Computed values

Sc2Mg3Ga6Al9 (R-3m, No. 166) by r2SCAN meta-GGA → ΔHf -0.2 eV per atom
Ta(BO3)(TeO3) (P31c, No. 159) by r2SCAN+rVV10 → ΔHf -2.3 eV per atom
ScOs2Sb (Fm-3m, No. 225) by r2SCAN meta-GGA → ΔHf -0.2 eV per atom
Ga2Al4O9 (P63cm) by r2SCAN meta-GGA → ΔHf -2.8 eV per atom
Na2N (Imm2), no spin by rev-vdW-DF2 → ΔHf 0.0 eV per atom
scandium oxybromide (I4/m, No. 87) by r2SCAN+rVV10 → ΔHf -3.0 eV per atom
Nb4V3 (P6/mmm, No. 191) by DFT (PBEsol) → ΔHf 0.0 eV per atom
Sc(OCN)(OH)2 (Ima2, No. 46) by HSE06 hybrid DFT → ΔHf -1.5 eV per atom
PbCd2TiO6 (R3, No. 146) by r2SCAN meta-GGA → ΔHf -1.8 eV per atom
V3Ni2SiO (Fd-3m, No. 227) by r2SCAN meta-GGA → ΔHf -1.0 eV per atom
La2Bi4O9 (C2, No. 5) by r2SCAN meta-GGA → ΔHf -2.1 eV per atom
beta-europium orthosilicate by r2SCAN meta-GGA → ΔHf -3.2 eV per atom